NZP-type CaTi$_4$(PO$_4$)$_6$, (0001) surface, Ti termination above 3 O, from the bulk band edges | DFT (r2SCAN) | electron affinity 4.89 eV
monoclinic HfO$_2$ (P2$_1$/c), Ti–N complex ($\mathrm{Ti_{Hf}}$–$\mathrm{N_{i}}$) | DFT (r2SCAN) (remark: Ti_Hf–N_i(-3) can rearrange into a lower defect; Ti_Hf–N_i can rearrange into a lower defect) | metastable (-2/-3) CTL above the VBM 2.16 eV